First-principles data

DFT-r2SCAN predicts that monoclinic Sr3CuPtO6 (strontium copper platinum oxide) (C2/c, monoclinic) (temperature: 600 K) has a percentage ratio of third-order to harmonic forces under classical thermal sampling of 22, a percentage of the inverse lifetime of heat-carrying phonons due to four-phonon collisions of 9 and a percentage contribution of tunneling to thermal conductivity of 18.
r²SCAN+U predicts that olivine CoMgSiO4 (temperature: 600 K) has a percentage ratio of third-order to harmonic forces under classical thermal sampling of 20, a percentage of the inverse lifetime of heat-carrying phonons due to four-phonon collisions of 11 and a percentage contribution of tunneling to thermal conductivity of 20.
DFT-r2SCAN predicts that Y3O2(SeO3)2Cl (Pnma) (at 600 K) has a percentage ratio of third-order to harmonic forces under classical thermal sampling of 21, a percentage of the inverse lifetime of heat-carrying phonons due to four-phonon collisions of 13 and a percentage contribution of tunneling to thermal conductivity of 49.
DFT-r2SCAN gives W2O3(PO4)2 (Pnma) (at 600 K) a percentage ratio of third-order to harmonic forces under classical thermal sampling of 18, a percentage of the inverse lifetime of heat-carrying phonons due to four-phonon collisions of 28 and a percentage contribution of tunneling to thermal conductivity of 37.
DFT-r2SCAN predicts that tetragonal Cu2Te2O5Br2 (P-4, tetragonal) (temperature: 600 K) has a percentage ratio of third-order to harmonic forces under classical thermal sampling of 25, a percentage of the inverse lifetime of heat-carrying phonons due to four-phonon collisions of 19 and a percentage contribution of tunneling to thermal conductivity of 53.
DFT-r2SCAN predicts that Zn3MnSe4 (P-43m) (at 600 K) has a percentage ratio of third-order to harmonic forces under classical thermal sampling of 29, a percentage of the inverse lifetime of heat-carrying phonons due to four-phonon collisions of 16 and a percentage contribution of tunneling to thermal conductivity of 6.
DFT-r2SCAN predicts that hexagonal potassium nonahydridorhenate(VII) (P-62m, hexagonal) (temperature: 300 K) has a percentage ratio of third-order to harmonic forces under classical thermal sampling of 16, a percentage of the inverse lifetime of heat-carrying phonons due to four-phonon collisions of 9 and a percentage contribution of tunneling to thermal conductivity of 24.
DFT-r2SCAN gives tetragonal CaCuO2 (calcium copper oxide) (P4/mmm, tetragonal) (temperature: 600 K) a percentage ratio of third-order to harmonic forces under classical thermal sampling of 26, a percentage of the inverse lifetime of heat-carrying phonons due to four-phonon collisions of 23 and a percentage contribution of tunneling to thermal conductivity of 10.
DFT-r2SCAN predicts that tetragonal Mg4CdS5 (magnesium cadmium sulfide) (I-4m2, tetragonal) (temperature: 600 K) has a percentage ratio of third-order to harmonic forces under classical thermal sampling of 29, a percentage of the inverse lifetime of heat-carrying phonons due to four-phonon collisions of 22 and a percentage contribution of tunneling to thermal conductivity of 4.
DFT-r2SCAN gives cubic TiMnIrGe (titanium manganese iridium germanide) (F-43m, cubic) (temperature: 600 K) a percentage ratio of third-order to harmonic forces under classical thermal sampling of 17, a percentage of the inverse lifetime of heat-carrying phonons due to four-phonon collisions of 7 and a percentage contribution of tunneling to thermal conductivity of 2.
DFT-r2SCAN gives rhombohedral Sr3PtO6 (strontium platinum oxide) (R-3, rhombohedral) (temperature: 600 K) a percentage ratio of third-order to harmonic forces under classical thermal sampling of 22, a percentage of the inverse lifetime of heat-carrying phonons due to four-phonon collisions of 8 and a percentage contribution of tunneling to thermal conductivity of 16.
DFT-r2SCAN gives tetragonal Al2ZnGeN4 (I-42m, tetragonal) (temperature: 300 K) a percentage ratio of third-order to harmonic forces under classical thermal sampling of 13, a percentage of the inverse lifetime of heat-carrying phonons due to four-phonon collisions of 3 and a percentage contribution of tunneling to thermal conductivity of 0.00.
r²SCAN+U predicts that monoclinic K2Co3V2O10H2 (C2/m, monoclinic) (temperature: 300 K) has a percentage ratio of third-order to harmonic forces under classical thermal sampling of 17, a percentage of the inverse lifetime of heat-carrying phonons due to four-phonon collisions of 13 and a percentage contribution of tunneling to thermal conductivity of 11.
r²SCAN+U gives orthorhombic Co2TeO3F2 (Pnma, orthorhombic) (temperature: 600 K) a percentage ratio of third-order to harmonic forces under classical thermal sampling of 24, a percentage of the inverse lifetime of heat-carrying phonons due to four-phonon collisions of 10 and a percentage contribution of tunneling to thermal conductivity of 26.
DFT-r2SCAN gives tetragonal lanthanum arsenate (I41/a, tetragonal) (temperature: 600 K) a percentage ratio of third-order to harmonic forces under classical thermal sampling of 21, a percentage of the inverse lifetime of heat-carrying phonons due to four-phonon collisions of 7 and a percentage contribution of tunneling to thermal conductivity of 12.
r²SCAN+U gives monoclinic BaVP2O8 (C2/m, monoclinic) (temperature: 300 K) a percentage ratio of third-order to harmonic forces under classical thermal sampling of 13, a percentage of the inverse lifetime of heat-carrying phonons due to four-phonon collisions of 19 and a percentage contribution of tunneling to thermal conductivity of 12.